We ran PET-OMAD-S (machine-learned potential) on tetragonal ordered Sr₁.₅Ca₀.₅AuSb in P-4m2 and found that its volume is 28.1 Å³ per atom.